Relaxed structures from a DFT study of Ag on Zr's site at the prismatic ⟨a⟩ edge dislocation in Zr (P63/mmc)

They can include metastable forms and reference structures, such as a clean host or a free molecule. Learned potentials proposed many of the starting structures, and made any amorphous part.

The defect in the dipole's cell (AgZr647), relaxed in PBEsol with the first 414 atoms held:
648
Lattice="42.8226 0 0 1.4974 33.2304 0 0 0 10.2462" pbc="T T T"
Zr 25.672 1.623 0.001
Zr 22.397 1.718 0.001
Zr 38.797 1.658 0.001
Zr 19.105 1.843 0.001
Zr 42.098 1.768 0.001
Zr 2.595 1.905 0.001
Zr 5.899 1.98 0.001
Zr 9.207 1.999 0
Zr 12.515 1.992 0
Zr 15.815 1.95 0.001
Zr 27.325 4.314 0.002
Zr 30.59 4.271 0.002
Zr 33.858 4.281 0.002
Zr 37.131 4.336 0.002
Zr 24.057 4.397 0.002
Zr 40.414 4.427 0.001
Zr 20.778 4.509 0.001
Zr 0.894 4.551 0.001
Zr 17.471 4.646 0.001
Zr 4.231 4.682 0.001
Zr 7.544 4.727 0
Zr 10.853 4.735 0
Zr 14.162 4.714 0.001
Zr 28.981 7.032 0.002
Zr 32.212 7.011 0.002
Zr 35.45 7.041 0.002
Zr 25.745 7.098 0.002
Zr 38.702 7.116 0.001
Zr 22.488 7.199 0.002
Zr 41.988 7.227 0.001
Zr 19.185 7.325 0.002
Zr 2.51 7.369 0
Zr 5.886 7.537 -0.001
Zr 15.815 7.493 0.002
Zr 9.193 7.571 0
Zr 12.492 7.559 0
Zr 27.467 9.833 0.002
Zr 30.615 9.784 0.002
Zr 33.768 9.786 0.002
Zr 36.917 9.84 0.002
Zr 24.33 9.92 0.002
Zr 40.05 9.937 0.001
Zr 21.213 10.041 0.002
Zr 43.151 10.082 0
Zr 18.153 10.219 0.001
Zr 3.355 10.304 0
Zr 6.324 10.525 0
Zr 15.158 10.459 0
Zr 9.267 10.57 -0.001
Zr 12.204 10.558 0.001
Zr 22.896 12.801 0.002
Zr 1.659 13.036 0
Zr 19.847 12.976 0.001
Zr 4.687 13.236 0
Zr 16.818 13.181 0.001
Zr 7.727 13.33 0
Zr 10.751 13.344 0
Zr 13.777 13.309 0.001
Zr 21.46 15.733 0.001
Zr 18.414 15.911 0.001
Zr 3.085 15.954 0
Zr 15.351 16.044 0
Zr 6.154 16.076 0
Zr 9.221 16.135 0
Zr 12.281 16.124 0
Zr 19.999 18.65 0.001
Zr 4.565 18.797 0
Zr 16.923 18.771 0
Zr 7.654 18.88 0
Zr 10.747 18.906 0
Zr 13.839 18.861 0
Zr 18.519 21.497 0
Zr 6.061 21.604 0
Zr 12.302 21.647 0
Zr 15.416 21.59 0
Zr 9.18 21.653 0
Zr 20.145 24.205 0
Zr 4.434 24.31 0.001
Zr 17.028 24.303 0
Zr 7.579 24.374 0
Zr 10.735 24.395 0
Zr 13.888 24.37 0
Zr 18.805 26.991 0
Zr 5.873 27.066 0.001
Zr 9.109 27.109 0
Zr 12.341 27.111 0
Zr 15.57 27.069 0
Zr 20.538 29.638 0
Zr 4.163 29.723 0.001
Zr 17.263 29.738 0
Zr 7.441 29.791 0
Zr 10.717 29.817 0
Zr 13.992 29.8 0
Zr 22.217 32.285 0.001
Zr 2.478 32.367 0.001
Zr 18.929 32.405 0.001
Zr 5.774 32.464 0.001
Zr 9.064 32.509 0
Zr 12.359 32.514 0
Zr 15.648 32.483 0.001
Zr 24.01 0.812 2.562
Zr 20.722 0.927 2.562
Zr 40.465 0.885 2.563
Zr 0.959 1.019 2.562
Zr 17.437 1.04 2.562
Zr 4.252 1.104 2.562
Zr 7.548 1.144 2.562
Zr 10.858 1.146 2.562
Zr 14.158 1.115 2.562
Zr 28.945 3.427 2.563
Zr 32.221 3.416 2.563
Zr 35.497 3.45 2.563
Zr 25.674 3.481 2.563
Zr 38.778 3.525 2.563
Zr 22.4 3.577 2.563
Zr 42.074 3.641 2.563
Zr 19.111 3.702 2.562
Zr 2.565 3.772 2.562
Zr 5.868 3.815 2.562
Zr 9.192 3.811 2.562
Zr 12.52 3.81 2.562
Zr 15.829 3.793 2.562
Zr 30.59 6.118 2.563
Zr 33.822 6.127 2.563
Zr 24.126 6.227 2.563
Zr 27.36 6.154 2.563
Zr 37.06 6.177 2.563
Zr 20.871 6.325 2.563
Zr 40.314 6.259 2.563
Zr 0.78 6.364 2.562
Zr 4.149 6.444 2.561
Zr 7.514 6.436 2.561
Zr 10.855 6.436 2.562
Zr 14.204 6.439 2.563
Zr 17.565 6.43 2.563
Zr 32.183 8.837 2.564
Zr 25.886 8.916 2.563
Zr 29.029 8.854 2.564
Zr 35.339 8.866 2.564
Zr 38.481 8.937 2.563
Zr 22.765 9.011 2.563
Zr 41.598 9.038 2.562
Zr 19.672 9.122 2.563
Zr 1.852 9.156 2.561
Zr 7.788 9.242 2.561
Zr 10.742 9.245 2.56
Zr 13.693 9.245 2.559
Zr 4.849 9.253 2.56
Zr 16.643 9.253 2.563
Zr 27.494 11.63 2.563
Zr 24.39 11.719 2.563
Zr 39.957 11.738 2.563
Zr 21.299 11.835 2.563
Zr 43.042 11.869 2.562
Zr 3.256 12.031 2.561
Zr 18.245 11.991 2.562
Zr 6.252 12.135 2.561
Zr 9.245 12.12 2.561
Zr 12.247 12.128 2.562
Zr 15.234 12.129 2.562
Zr 22.905 14.56 2.562
Zr 19.847 14.716 2.562
Zr 1.649 14.751 2.562
Zr 4.686 14.91 2.562
Zr 16.806 14.877 2.562
Zr 7.721 14.977 2.562
Zr 10.741 14.984 2.562
Zr 13.764 14.97 2.562
Zr 21.44 17.472 2.562
Zr 18.396 17.64 2.562
Zr 3.083 17.668 2.562
Zr 6.146 17.778 2.561
Zr 9.209 17.829 2.561
Zr 12.265 17.821 2.561
Zr 15.333 17.754 2.562
Zr 20.008 20.408 2.561
Zr 16.929 20.532 2.562
Zr 4.534 20.555 2.562
Zr 7.631 20.631 2.562
Zr 13.832 20.615 2.561
Zr 10.731 20.654 2.562
Zr 18.584 23.295 2.561
Zr 6 23.404 2.562
Zr 12.303 23.443 2.561
Zr 15.45 23.387 2.561
Zr 9.15 23.45 2.561
Zr 20.449 26.014 2.561
Zr 4.234 26.131 2.562
Zr 17.187 26.119 2.561
Zr 7.483 26.199 2.562
Zr 10.718 26.221 2.562
Zr 13.95 26.192 2.561
Zr 22.161 28.705 2.562
Zr 2.528 28.824 2.562
Zr 18.88 28.819 2.561
Zr 5.808 28.908 2.562
Zr 15.611 28.906 2.561
Zr 9.079 28.956 2.562
Zr 12.346 28.957 2.561
Zr 23.836 31.37 2.562
Zr 20.542 31.496 2.562
Zr 43.67 31.486 2.562
Zr 4.143 31.59 2.562
Zr 17.265 31.596 2.562
Zr 7.425 31.656 2.562
Zr 10.708 31.683 2.562
Zr 13.991 31.662 2.562
Zr 25.672 1.623 5.125
Zr 22.397 1.718 5.124
Zr 38.797 1.658 5.125
Zr 19.105 1.843 5.124
Zr 42.098 1.768 5.124
Zr 2.595 1.905 5.124
Zr 5.899 1.98 5.124
Zr 9.207 1.999 5.123
Zr 12.515 1.992 5.123
Zr 15.815 1.95 5.124
Zr 27.325 4.314 5.125
Zr 30.59 4.271 5.125
Zr 33.857 4.28 5.125
Zr 37.131 4.336 5.125
Zr 24.057 4.397 5.125
Zr 40.414 4.427 5.124
Zr 20.778 4.509 5.124
Zr 0.894 4.551 5.124
Zr 17.471 4.646 5.124
Zr 4.231 4.682 5.124
Zr 7.544 4.728 5.123
Zr 10.853 4.735 5.123
Zr 14.162 4.714 5.124
Zr 28.981 7.032 5.125
Zr 32.212 7.011 5.125
Zr 35.45 7.041 5.125
Zr 25.745 7.098 5.125
Zr 38.702 7.116 5.125
Zr 22.489 7.199 5.125
Zr 41.988 7.227 5.124
Zr 19.185 7.325 5.125
Zr 2.51 7.369 5.123
Zr 5.886 7.537 5.122
Zr 15.815 7.493 5.125
Zr 9.193 7.571 5.123
Zr 12.492 7.559 5.123
Zr 27.467 9.833 5.125
Zr 30.615 9.784 5.125
Zr 33.768 9.786 5.125
Zr 36.917 9.84 5.125
Zr 24.33 9.92 5.125
Zr 40.05 9.937 5.124
Zr 21.213 10.041 5.125
Zr 43.151 10.082 5.123
Zr 18.153 10.219 5.124
Zr 3.355 10.304 5.123
Zr 6.324 10.525 5.123
Zr 15.158 10.459 5.123
Zr 9.267 10.57 5.123
Zr 12.204 10.558 5.124
Zr 22.896 12.801 5.125
Zr 1.659 13.036 5.123
Zr 19.847 12.975 5.125
Zr 4.687 13.236 5.123
Zr 16.818 13.181 5.124
Zr 7.727 13.33 5.123
Zr 10.75 13.344 5.123
Zr 13.776 13.309 5.124
Zr 21.46 15.733 5.124
Zr 18.414 15.911 5.124
Zr 3.085 15.954 5.123
Zr 15.351 16.044 5.124
Zr 6.154 16.076 5.123
Zr 9.221 16.135 5.123
Zr 12.281 16.124 5.123
Zr 19.999 18.65 5.124
Zr 4.565 18.797 5.123
Zr 16.923 18.771 5.124
Zr 7.654 18.88 5.123
Zr 10.747 18.906 5.123
Zr 13.839 18.861 5.123
Zr 18.519 21.497 5.123
Zr 6.061 21.604 5.123
Zr 12.302 21.647 5.123
Zr 15.416 21.59 5.123
Zr 9.18 21.653 5.123
Zr 20.145 24.205 5.123
Zr 4.434 24.31 5.124
Zr 17.028 24.303 5.123
Zr 7.579 24.374 5.123
Zr 10.735 24.395 5.123
Zr 13.888 24.37 5.123
Zr 18.805 26.991 5.123
Zr 5.873 27.066 5.124
Zr 9.109 27.109 5.123
Zr 12.341 27.111 5.123
Zr 15.57 27.069 5.123
Zr 20.538 29.638 5.123
Zr 4.163 29.723 5.124
Zr 17.263 29.738 5.123
Zr 7.441 29.791 5.123
Zr 10.717 29.817 5.123
Zr 13.992 29.8 5.123
Zr 22.217 32.285 5.124
Zr 2.478 32.367 5.124
Zr 18.929 32.405 5.124
Zr 5.774 32.464 5.124
Zr 9.064 32.509 5.124
Zr 12.359 32.514 5.123
Zr 15.648 32.483 5.124
Zr 24.01 0.812 7.685
Zr 20.722 0.927 7.685
Zr 40.465 0.885 7.686
Zr 0.959 1.019 7.685
Zr 17.437 1.04 7.685
Zr 4.252 1.104 7.685
Zr 7.547 1.144 7.685
Zr 10.857 1.146 7.685
Zr 14.158 1.115 7.685
Zr 28.945 3.427 7.686
Zr 32.221 3.416 7.686
Zr 35.497 3.45 7.686
Zr 25.674 3.481 7.686
Zr 38.778 3.526 7.686
Zr 22.4 3.577 7.686
Zr 42.074 3.641 7.686
Zr 19.111 3.702 7.685
Zr 2.565 3.772 7.686
Zr 5.868 3.815 7.685
Zr 9.192 3.811 7.685
Zr 12.52 3.81 7.685
Zr 15.829 3.793 7.685
Zr 30.59 6.118 7.686
Zr 33.822 6.127 7.686
Zr 24.126 6.227 7.686
Zr 27.36 6.154 7.686
Zr 37.06 6.177 7.686
Zr 20.871 6.325 7.686
Zr 40.314 6.259 7.686
Zr 0.78 6.364 7.685
Zr 4.149 6.444 7.684
Zr 7.513 6.436 7.684
Zr 10.855 6.436 7.685
Zr 14.203 6.439 7.686
Zr 17.565 6.43 7.686
Zr 32.183 8.837 7.687
Zr 25.886 8.916 7.686
Zr 29.029 8.854 7.687
Zr 35.339 8.866 7.687
Zr 38.481 8.937 7.686
Zr 22.765 9.011 7.686
Zr 41.598 9.038 7.685
Zr 19.672 9.122 7.686
Zr 1.852 9.156 7.684
Zr 7.788 9.242 7.684
Zr 10.742 9.245 7.683
Zr 13.693 9.245 7.682
Zr 4.849 9.253 7.683
Zr 16.643 9.253 7.686
Zr 27.495 11.63 7.686
Zr 24.39 11.719 7.686
Zr 39.957 11.738 7.686
Zr 21.299 11.835 7.686
Zr 43.042 11.869 7.685
Zr 3.256 12.031 7.684
Zr 18.245 11.991 7.685
Zr 6.252 12.135 7.684
Zr 9.245 12.12 7.684
Zr 12.247 12.129 7.685
Zr 15.234 12.129 7.685
Zr 22.905 14.56 7.686
Zr 19.847 14.716 7.685
Zr 1.649 14.751 7.685
Zr 4.686 14.91 7.685
Zr 16.806 14.877 7.685
Zr 7.721 14.977 7.685
Zr 10.741 14.984 7.685
Zr 13.764 14.969 7.685
Zr 21.44 17.472 7.685
Zr 18.396 17.64 7.685
Zr 3.083 17.668 7.685
Zr 6.146 17.778 7.684
Zr 9.209 17.829 7.684
Zr 12.265 17.821 7.684
Zr 15.333 17.754 7.685
Zr 20.008 20.408 7.684
Zr 16.929 20.532 7.684
Zr 4.534 20.555 7.685
Zr 7.631 20.631 7.685
Zr 13.832 20.615 7.684
Zr 10.731 20.654 7.685
Zr 18.584 23.295 7.684
Zr 6 23.404 7.685
Zr 12.303 23.443 7.684
Zr 15.45 23.387 7.684
Zr 9.15 23.45 7.684
Zr 20.449 26.014 7.684
Zr 4.234 26.131 7.685
Zr 17.187 26.119 7.684
Zr 7.483 26.199 7.685
Zr 10.719 26.221 7.684
Zr 13.95 26.192 7.684
Zr 22.161 28.705 7.685
Zr 2.528 28.824 7.685
Zr 18.88 28.819 7.685
Zr 5.808 28.908 7.685
Zr 15.611 28.906 7.684
Zr 9.079 28.956 7.684
Zr 12.346 28.957 7.685
Zr 23.836 31.37 7.685
Zr 20.542 31.496 7.685
Zr 43.67 31.486 7.686
Zr 4.143 31.59 7.685
Zr 17.265 31.596 7.685
Zr 7.425 31.656 7.685
Zr 10.708 31.683 7.685
Zr 13.991 31.662 7.685
Zr 32.23 1.545 0.001
Zr 28.948 1.56 0.001
Zr 35.511 1.582 0.001
Zr 29.076 12.611 0.001
Zr 32.175 12.576 0.001
Zr 35.278 12.609 0.002
Zr 25.977 12.684 0.001
Zr 38.373 12.695 0.002
Zr 41.448 12.828 0.001
Zr 33.693 15.399 0.003
Zr 27.568 15.463 0.003
Zr 36.755 15.47 -0.001
Zr 24.505 15.572 0.002
Zr 39.822 15.582 0.003
Zr 42.861 15.77 0.002
Zr 29.129 18.243 0.002
Zr 32.167 18.246 0.005
Zr 26.092 18.337 -0.001
Zr 35.17 18.252 0.006
Zr 38.226 18.324 0.005
Zr 23.053 18.494 0
Zr 1.487 18.679 0
Zr 21.605 21.376 0
Zr 42.685 21.391 0.002
Zr 2.954 21.514 0.001
Zr 26.281 23.968 0.013
Zr 29.254 23.976 0.047
Zr 38.002 23.966 0.045
Zr 23.245 24.091 0
Zr 41.03 24.1 0.01
Zr 1.304 24.213 0.001
Zr 25.36 26.788 0
Zr 28.712 26.78 0.001
Zr 32.07 26.76 0.014
Zr 35.417 26.762 0.018
Zr 38.803 26.775 0.001
Zr 22.059 26.89 0.002
Zr 42.164 26.886 0.005
Zr 2.623 26.988 0.002
Zr 27.102 29.428 0.002
Zr 30.417 29.401 0.004
Zr 37.07 29.4 0.003
Zr 23.822 29.514 0
Zr 40.373 29.47 0.002
Zr 43.693 29.614 0.001
Zr 28.782 32.102 0.002
Zr 32.083 32.073 0.001
Zr 35.39 32.081 0.002
Zr 38.682 32.132 0.002
Zr 25.5 32.178 0
Zr 41.98 32.23 0.001
Zr 33.654 21.182 0.118
Zr 27.292 0.74 2.563
Zr 30.583 0.713 2.563
Zr 33.876 0.723 2.563
Zr 37.165 0.778 2.563
Zr 30.609 11.582 2.563
Zr 33.732 11.588 2.563
Zr 36.85 11.643 2.563
Zr 32.159 14.329 2.563
Zr 25.983 14.447 2.562
Zr 29.071 14.369 2.563
Zr 35.255 14.368 2.563
Zr 38.339 14.46 2.563
Zr 41.419 14.579 2.563
Zr 30.623 17.113 2.562
Zr 33.684 17.109 2.562
Zr 27.553 17.185 2.562
Zr 36.754 17.186 2.562
Zr 24.489 17.305 2.562
Zr 39.824 17.311 2.563
Zr 42.864 17.499 2.562
Zr 29.132 19.925 2.562
Zr 32.129 19.897 2.562
Zr 35.198 19.921 2.563
Zr 26.091 20.041 2.561
Zr 38.215 20.035 2.562
Zr 23.062 20.233 2.561
Zr 41.234 20.24 2.563
Zr 1.453 20.432 2.563
Zr 30.834 22.661 2.563
Zr 36.45 22.706 2.564
Zr 27.8 22.763 2.562
Ag 33.642 22.796 2.565
Zr 24.774 22.984 2.561
Zr 39.496 22.964 2.564
Zr 21.706 23.168 2.561
Zr 42.559 23.18 2.563
Zr 2.856 23.315 2.562
Zr 27.1 25.735 2.562
Zr 30.407 25.691 2.562
Zr 33.723 25.658 2.563
Zr 37.066 25.716 2.563
Zr 23.75 25.885 2.561
Zr 40.441 25.895 2.564
Zr 43.779 26.025 2.563
Zr 28.768 28.52 2.562
Zr 32.095 28.498 2.563
Zr 35.385 28.509 2.564
Zr 25.462 28.575 2.562
Zr 38.714 28.563 2.563
Zr 42.054 28.71 2.563
Zr 30.429 31.233 2.563
Zr 33.735 31.228 2.563
Zr 27.123 31.275 2.563
Zr 37.04 31.252 2.563
Zr 40.346 31.346 2.563
Zr 33.654 21.177 5.009
Zr 32.23 1.545 5.125
Zr 28.948 1.56 5.125
Zr 35.512 1.581 5.125
Zr 29.076 12.611 5.124
Zr 32.176 12.576 5.124
Zr 35.278 12.608 5.124
Zr 25.978 12.684 5.125
Zr 38.373 12.695 5.124
Zr 41.448 12.828 5.124
Zr 30.64 15.411 5.127
Zr 33.693 15.4 5.123
Zr 27.568 15.464 5.122
Zr 36.755 15.47 5.126
Zr 24.505 15.572 5.123
Zr 39.822 15.581 5.123
Zr 42.861 15.77 5.123
Zr 29.129 18.242 5.121
Zr 32.167 18.245 5.119
Zr 26.092 18.337 5.125
Zr 35.171 18.251 5.118
Zr 38.227 18.324 5.12
Zr 23.053 18.494 5.125
Zr 41.256 18.508 5.127
Zr 1.487 18.679 5.125
Zr 27.666 21.089 5.127
Zr 30.652 21.063 5.128
Zr 36.646 21.055 5.132
Zr 24.657 21.223 5.126
Zr 39.64 21.222 5.135
Zr 21.605 21.376 5.123
Zr 42.685 21.391 5.125
Zr 2.954 21.514 5.124
Zr 26.281 23.968 5.111
Zr 29.254 23.975 5.079
Zr 38.002 23.968 5.085
Zr 23.245 24.091 5.123
Zr 41.031 24.1 5.118
Zr 1.304 24.213 5.125
Zr 25.359 26.788 5.124
Zr 28.712 26.779 5.123
Zr 32.07 26.76 5.112
Zr 35.419 26.762 5.111
Zr 38.804 26.776 5.127
Zr 22.059 26.89 5.122
Zr 42.165 26.886 5.121
Zr 2.623 26.988 5.123
Zr 27.102 29.428 5.123
Zr 30.416 29.401 5.122
Zr 33.747 29.404 5.131
Zr 37.071 29.4 5.124
Zr 23.822 29.514 5.125
Zr 40.374 29.471 5.125
Zr 43.693 29.614 5.124
Zr 28.782 32.102 5.124
Zr 32.083 32.073 5.125
Zr 35.391 32.081 5.125
Zr 38.683 32.132 5.124
Zr 25.5 32.178 5.125
Zr 41.98 32.23 5.125
Zr 32.155 23.965 5.174
Zr 35.123 23.973 5.209
Zr 27.291 0.736 7.686
Zr 30.581 0.709 7.686
Zr 33.877 0.72 7.686
Zr 37.165 0.776 7.686
Zr 30.608 11.581 7.686
Zr 33.732 11.584 7.686
Zr 36.852 11.641 7.686
Zr 32.158 14.327 7.686
Zr 25.982 14.447 7.685
Zr 29.067 14.369 7.686
Zr 35.256 14.364 7.686
Zr 38.342 14.457 7.686
Zr 41.42 14.578 7.686
Zr 30.627 17.121 7.685
Zr 33.683 17.096 7.686
Zr 27.556 17.174 7.685
Zr 36.748 17.186 7.685
Zr 24.489 17.302 7.685
Zr 39.819 17.297 7.686
Zr 42.864 17.493 7.686
Zr 29.135 19.92 7.685
Zr 32.188 19.898 7.686
Zr 35.14 19.904 7.685
Zr 26.089 20.038 7.684
Zr 38.211 20.013 7.686
Zr 23.06 20.238 7.684
Zr 41.241 20.24 7.686
Zr 1.454 20.436 7.686
Zr 30.686 22.661 7.685
Zr 33.633 22.663 7.685
Zr 36.593 22.699 7.685
Zr 27.762 22.771 7.685
Zr 24.776 23 7.684
Zr 39.522 23.002 7.687
Zr 21.706 23.167 7.684
Zr 42.562 23.185 7.687
Zr 2.858 23.315 7.686
Zr 30.434 25.648 7.685
Zr 27.101 25.726 7.684
Zr 33.731 25.679 7.686
Zr 37.04 25.672 7.688
Zr 23.743 25.892 7.684
Zr 40.471 25.9 7.687
Zr 43.784 26.03 7.686
Zr 28.771 28.501 7.686
Zr 32.072 28.479 7.686
Zr 35.408 28.489 7.687
Zr 25.466 28.57 7.685
Zr 38.717 28.553 7.686
Zr 42.056 28.707 7.686
Zr 30.425 31.224 7.686
Zr 33.735 31.225 7.686
Zr 37.043 31.248 7.686
Zr 27.126 31.269 7.686
Zr 40.346 31.343 7.686
Zr 30.64 15.412 10.244
Zr 41.256 18.508 10.244
Zr 27.666 21.089 10.243
Zr 30.651 21.064 10.242
Zr 36.646 21.055 10.24
Zr 24.657 21.223 10.243
Zr 39.641 21.222 10.238
Zr 32.156 23.965 10.204
Zr 35.124 23.972 10.165
Zr 33.746 29.404 10.243
